{"formula": "monoclinic O2Zr", "sg": "P21/c, monoclinic", "case": "Ta atom occupying a Zr lattice site adjacent to a N atom occupying an O lattice site, minimum-energy configuration at every charge state", "xc": "r2SCAN", "remark": "not checked against measurements", "relaxation volume (charge -1, Fermi level at the valence band top) [Å³]": 0.8, "relaxation volume (charge -1, Fermi level at the conduction band bottom) [Å³]": 0.6}